Computed values

| crystal | symmetry | case | theory | remark | result |
|---|---|---|---|---|---|
| intermetallic NiAl | Pm-3m, #221 | freestanding 0.61 nm (110) film, 3 layers of atoms, upper face decorated with ordered fluorine adatoms at an areal density of 8.6 nm⁻² | PBEsol on rescaled r2SCAN geometries | this method missed its lab check on elements' work functions | work function (mean of the top and bottom faces) 5.00 eV |
| intermetallic RhAl | Pm-3m, #221 | freestanding 2.95 nm (110) film, number of atomic layers N = 14 | RPBE on rescaled r2SCAN geometries | this method missed its lab check on elements' work functions | work function 4.75 eV |